DFT results

ordered In0.4Al0.6P in Cm, monoclinic
functional: LMBJ
calculated max. energy gap near EF: 2.265 eV
calculated energy gap between occupied and unoccupied states: 2.265 eV

NOY2 in R-3m, rhombohedral, Cl dopant on a N site, substituted fraction x = 1/7
functional: MS-PBEl
near-Fermi-level density of states (DOS, window half-width ≈ 0.4 eV): 0.256 states/eV per atom